Computed values

[HSE] Mg₅Pt₄Zn₄ (space group P-1): density of states within about 0.4 eV of the Fermi level = 0.229 states/eV per atom
[r²SCAN] RuI₃ (space group P6₃/mcm), manganese replacing ruthenium (Mn_Ru), site fraction 1/6 (remark: doubtful: the cells may be in different spin or electronic states, so their differences needn't come from the stated change): density of states within about 0.4 eV of the Fermi level = 0.637 states/eV per atom
[LDA] Ta₂PdS₆ (space group C2/m), tellurium replacing sulfur (Te_S) (site 2 of 3), site fraction 1/18: density of states within about 0.4 eV of the Fermi level = 0.168 states/eV per atom
[HISS] Ti₂MnPt₂CuAl₂ (space group P-4m2), neutral platinum monovacancy (V_Pt) (site 2 of 2), 32 atoms/cell: density of states within about 0.4 eV of the Fermi level = 0.271 states/eV per atom